DFT results

Calculations on gaseous MoCl2(NCMe)2⁻ (doublet, rearranged, anion of: bis(acetonitrile)dichloromolybdenum) with ωB97X-D3(BJ) yield a ZPE of 2.620 eV.
Calculations on a C atom (bonded to 2 H and 2 C; one of 2 alike) of intact adsorbed BuPO3H2 on adsorbate-free Cu(111) (θ = 0.67 nm⁻²) with RPBE ΔSCF on r²SCAN+rVV10 geometries (remark: its lab check passed, but had no case like this) yield an E_B(C 1s) (E_F = 0, calibrated to one experimental line) of 284.75 eV.
Calculations on an O atom (bonded to 4 In at 2.15 to 2.43 Å) in non-crystalline In-Ga oxide of metal composition In:Ga = 3:1 (defect-free, melt-quenched sample 5) with HSE06 on r²SCAN geometries (remark: such values missed their lab check; a learned potential made the glass) yield a ¹⁷O quadrupolar coupling constant C_Q of -3.23 MHz.
With ωB97M-V//r²SCAN+rVV10, we obtain for SiMe3(NHSiMe3) adsorbed on hydroxylated bixbyite In2O3(111), with 3.4 bridging OH per nm² (not dissociated, surface concentration 0.56E14 cm-2) (remark: not checked against measurements) an energy of adsorption, negative when adsorption is favorable of -1.06 eV.
Calculations on the removal of one surface atom as GeBr4(g) on mixed H/Br-terminated Ge(110), made from the one-H-per-top-Ge-atom surface by replacing 6.6 H per nm² with Br (1.36 nm² supercell) with rev-vdW-DF2//r²SCAN+rVV10 (remark: not checked against measurements; an upper bound) yield an energy cost of removal at the easiest site found, with any ligands abstracted from the surface of 2.23 eV.
Calculations on wurtzite BeO with Mg on 41.7% of the cation sites (stress-free, one quasi-random Be28Mg20O48 cell, uniform polarization reversal through the layered hexagonal structure) with DFT (LDA) yield a half of the polarisation reversal 2P_s along the c-axis of 95.3 μC/cm².
Calculations on an SnS-type monolayer of Si2STe (Si and S above, Si and Te below) (relaxed from a polar start) with HSE06 on r²SCAN+rVV10 geometries (remark: not checked against measurements; another form is lower than the polar one) yield an electric potential of the vacuum above relative to the vacuum below of -0.169 V.
Calculations on Ga_1 on clean InAs(110) with r²SCAN+rVV10 yield a nearest-neighbour distance to As at the preferred adsorption site of 2.81 Å, an adatom height at the lowest-energy site, relative to the outermost atom of the clean surface of 0.66 Å, a Bader charge in the ground-state adsorption site of 0.35 e and an adatom local spin magnetic moment, magnitude, by Hirshfeld analysis at the energetically most favorable site of 0.19 μB.
Calculations on an ordered monolayer of the carboxylic acid C9H18O2 (R-COOH → RCOO* + H*, R = octyl, H* on a surface anion) on bare β-Ga2O3(010) with optB88-vdW on rev-vdW-DF2 geometries (remark: not checked against measurements; the uncoated surface has a lower, rebuilt form; a small difference, which magnifies errors) yield a ΔE per added molecule (1.46 → 2.91 molecules/nm², ΔE < 0 favorable) of -2.7 eV and a ΔE per added molecule (2.91 → 4.37 molecules/nm², ΔE < 0 favorable) of -3.0 eV.
With DFT (r2SCAN), we obtain for a Ga atom (with a share of the trapped electrons; neighbours O at 1.88, 1.95 and 2.03 Å; nearest metal Zn at 2.51 Å; 1.62 Å from the defect) at an O vacancy with one H 2.1 Å away (charge -1; as H on metal; the missing O was bonded to 1 Ga and 2 Zn; the metals nearest to the vacant site are Zn at 1.4 Å, Ga at 1.6 Å, Zn at 2.8 Å, Zn at 3.4 Å and Zn at 3.6 Å) in amorphous InGaZnO4 (remark: a learned potential made the glass; metals trap two of the electrons, and in HSE06 such forms are almost never as stable as charge +1) an additional s electron count in the atom's sphere compared with its defect-free value of 0.16.
With HISS, we obtain for substitutional Fe on the Mg site in periclase (magnesium oxide) (net magnetization 4 μB (q = +2), 5 μB (q = +1)) (remark: such values missed their lab check) a classical (Franck-Condon) emission energy for radiative electron capture at charge +2 of 5.79 eV and a vertical optical transition energy for hole ionization at q = +2 of 2.02 eV.
Calculations on an In atom (bonded to 5 O; 3.64 Å from the defect) at interstitial H (charge +1; as a hydroxyl; nearest metals Zn at 2.3 Å, In at 2.6 Å, In at 2.7 Å, In at 2.8 Å and In at 3.0 Å) in amorphous In-Zn oxide (In:Zn = 2:1) with DFT (r2SCAN) (remark: such values missed their lab check, which had only other elements; a learned potential made the glass) yield an indium-115 quadrupolar coupling C_Q of 179 MHz and an EFG asymmetry parameter η of 0.49.
Calculations on the reaction NH3* → NH2* + H* on Ir(111) precovered with 9.7 O per nm² (1.03 nm² cell) with optB88-vdW//rev-vdW-DF2 (remark: the same calculation in rev-vdW-DF2 missed its lab check on clean surfaces' barriers; the layer rearranges into a higher form than its reference, and a lower one may exist; the barrier may be too high, as the path starts above the reactants' lowest state; the search may have missed a lower arrangement of the layer) yield an E_a from the adsorbed reactant of 1.93 eV and an E_a of the reverse step, with the products adsorbed apart as the reference of 0.36 eV.
With PBEsol on rescaled r²SCAN geometries, we obtain for the V_Si–S complex in titanium monosilicide (space group Pnma) (S with 7 Ti and 2 Si neighbors, including Si vacancy formation, chemical potentials from gaseous S2 for S and the pure element for Si) (remark: not checked against measurements) an energy of solution ΔE_sol (ZPE not included) of -0.59 eV and a ZPE-corrected solution energy (ZPE from r2SCAN) of -0.57 eV.
Calculations on an ordered monolayer of the carboxylic acid C8H8O2 (R-COOH → RCOO* + ½ H2, R = benzyl) on bare Mo(110) substrate (Γ = 4.09 molecules nm⁻², 2/cell) with r²SCAN+rVV10 on rev-vdW-DF2 geometries (remark: not checked against measurements; a carboxylate has bent over, and binds through its carbon too) yield a SAM formation energy per molecule vs the unfunctionalized surface and gas-phase precursor (negative if exothermic) of -2.85 eV.
Calculations on a defect pair of substitutional Ca on the Al site and substitutional Si on the Al site in α-alumina (charge +2, spin 1, about C1 symmetry, nucleus: O with 3 Al at 1.86 to 1.94 Å, 1 O at 2.13 Å and 1 Ca at 2.14 Å, 5.82 Å from the atom with the most spin) with hybrid DFT (HSE06) yield a p contribution to the site's PAW-sphere spin magnetisation of 0.369 electrons.